DFT results

Within PBEsol, orthorhombic IrPtGeSi [Pmn2_1, no. 31] is found to have a N(E) within ~0.2 eV of E_F of 0.142 states/eV per atom.
Within LDA, Co2NiPtCu4 [P4mm] is found to have a N(E) within ~0.2 eV of E_F of 0.787 states/eV per atom, a spin polarization P close to the Fermi level of -53.67 % and a highest spin moment of any atom of 1.586 μ_B.
Within rev-vdW-DF2, hexagonal TaTiSi2 [P-6m2, no. 187] (+2.25% shear strain between [11-20] and [0001]) is found to have a N(E) within ~0.2 eV of E_F of 0.447 states/eV per atom, an average electron speed at the Fermi level of 6.220 10⁵ m/s, a strain energy of 2.824 meV atom⁻¹ and a shearing stress of 2.588 GPa.
Within r2SCAN, tetragonal Ru6NbAl [P4/mmm, no. 123] (+1.2% biaxial strain in the (001) plane) is found to have a N(E) within ~0.2 eV of E_F of 1.275 states/eV per atom, a strain energy of 3.361 meV atom⁻¹ and a ⟨σ_∥⟩ (tension positive) of 3.015 GPa.
TiNbCN [R3m] was studied in LDA, where its N(E) within ~0.2 eV of E_F equals 0.355 states/eV per atom.
Within PBEsol, Ca2Pb3Ga3 [P-4m2] (on the lattice of Ca2Pb3Si3) is found to have a N(E) within ~0.2 eV of E_F of 0.397 states/eV per atom.
Within PBE, tetragonal PbNaKN2 [P-4m2, no. 115] (remark: doubtful) is found to have a N(E) within ~0.2 eV of E_F of 0.140 states/eV per atom.
TaWAs2Cl2 [P-6m2] (at 8 GPa) was studied in optB88-vdW, where its N(E) within ~0.2 eV of E_F equals 0.477 states/eV per atom.
Within revPBE, trigonal BaSi2 [P-3m1] (at 4 GPa) is found to have a N(E) within ~0.2 eV of E_F of 0.395 states/eV per atom and an average electron speed at the Fermi level of 5.835 10⁵ m/s.
Within optB86b-vdW, antifluorite Rh2As is found to have a N(E) within ~0.2 eV of E_F of 0.363 states/eV per atom, an average electron speed at the Fermi level of 7.737 10⁵ m/s, a G_H of 73.99 GPa, a modulus of elasticity (Hill average) of 198.1 GPa, an elastic constant C11 of 363.8 GPa and an elastic constant C12 of 124.7 GPa.
Within SCAN, orthorhombic NiPtCoFe [Pmmm, no. 47] (+0.8% biaxial strain in the (001) plane) is found to have a N(E) within ~0.2 eV of E_F of 0.446 states/eV per atom, an average electron speed at the Fermi level of 4.884 10⁵ m/s, a spin polarization P close to the Fermi level of -31.02 % and a highest spin moment of any atom of 3.234 μ_B.
monoclinic ordered Pd2Ge0.5Si0.5 [C2/m, no. 12] was studied in PBE, where its N(E) within ~0.2 eV of E_F equals 0.478 states/eV per atom.
ZrV2N3 [Immm] was studied in PBEsol, where its N(E) within ~0.2 eV of E_F equals 0.714 states/eV per atom.
rock-salt FeN was studied in PW91 (remark: not the ground state), where its N(E) within ~0.2 eV of E_F equals 1.310 states/eV per atom, its average electron speed at the Fermi level equals 2.839 10⁵ m/s, its spin polarization P close to the Fermi level equals -49.97 % and its highest spin moment of any atom equals 1.995 μ_B.
Within r2SCAN, orthorhombic WMnC2 [Amm2, no. 38] is found to have a N(E) within ~0.2 eV of E_F of 0.402 states/eV per atom and an average electron speed at the Fermi level of 4.139 10⁵ m/s.
Within revPBE, vacancy-ordered double perovskite WRb2Cl6 (-1% biaxial strain in the (111) plane) is found to have a N(E) within ~0.2 eV of E_F of 1.436 states/eV per atom.
Within PBEsol, AgAu5AlSn [R3m] is found to have a N(E) within ~0.2 eV of E_F of 0.285 states/eV per atom.
Within PBE, tetragonal Pd3Co2Fe2 [I4mm, no. 107] is found to have a N(E) within ~0.2 eV of E_F of 0.865 states/eV per atom, a spin polarization P close to the Fermi level of -65.00 % and a highest spin moment of any atom of 2.877 μ_B.
Within PBEsol, PtTi3Si4 [Amm2] is found to have a N(E) within ~0.2 eV of E_F of 0.623 states/eV per atom.
Within PBEsol, monoclinic ZrHfCN [P2_1/m, no. 11] (+1.12% shear strain between [100] and [010]) is found to have a N(E) within ~0.2 eV of E_F of 0.255 states/eV per atom, a strain energy of 0.881 meV atom⁻¹ and a shearing stress of 2.096 GPa.
RbKRhF6 [F-43m] (+0.75% uniaxial strain along [001]) was studied in PBE, where its N(E) within ~0.2 eV of E_F equals 0.802 states/eV per atom, its spin polarization P close to the Fermi level equals -99.60 % and its highest spin moment of any atom equals 0.678 μ_B.
Within r2SCAN, C40 VSi2 (-4.5% biaxial strain in the (10-10) plane, other dimensions held) is found to have a N(E) within ~0.2 eV of E_F of 0.480 states/eV per atom, a strain energy of 93.01 meV atom⁻¹ and a ⟨σ_∥⟩ (tension positive) of -29.59 GPa.
A two-dimensional structure of VTe2 (+3% biaxial strain in its plane) was studied in LDA (remark: doubtful), where its N(E) within ~0.2 eV of E_F equals 0.816 states/eV per atom and its strain energy equals 14.15 meV atom⁻¹.
VNbO4 [Cmmm] (+1% biaxial strain in the (010) plane) was studied in vdW-DF-cx, where its N(E) within ~0.2 eV of E_F equals 0.580 states/eV per atom, its spin polarization P close to the Fermi level equals 83.20 % and its highest spin moment of any atom equals 1.500 μ_B.